First-principles data

Y3Fe2Ge4 [C2/m]
functional: r²SCAN
largest local spin moment inside an integration sphere: 2.44 μ_B

Sr2CaCu3O6 [P4/mmm]
functional: r²SCAN+U
largest local spin moment inside an integration sphere: 0.45 μ_B

SrCuZn(PO4)2 [#2]
functional: r²SCAN+U
largest local spin moment inside an integration sphere: 0.74 μ_B

Na3Ce2ThS6 [C2/m]
functional: r²SCAN
largest local spin moment inside an integration sphere: 1.10 μ_B

Mg2Sc3VS8 [R-3m]
functional: r²SCAN
largest local spin moment inside an integration sphere: 1.75 μ_B

VFePt [#63]
functional: r²SCAN
largest local spin moment inside an integration sphere: 2.98 μ_B

LiRuF6 [R-3]
functional: r²SCAN
largest local spin moment inside an integration sphere: 1.62 μ_B

CoSnF4 [#2]
functional: r²SCAN+U
largest local spin moment inside an integration sphere: 2.64 μ_B

FeSb4O12 [#1]
functional: r²SCAN+U
largest local spin moment inside an integration sphere: 3.92 μ_B

BaIrV2O8 [#147]
functional: r²SCAN
largest local spin moment inside an integration sphere: 0.45 μ_B

Mn2Ta9S6 [#189]
functional: r²SCAN
largest local spin moment inside an integration sphere: 0.94 μ_B
energy of the lowest competing magnetic order relative to the lowest altermagnetic order: -11 meV per magnetic atom

TiFeGe [#189]
functional: r²SCAN
largest local spin moment inside an integration sphere: 2.29 μ_B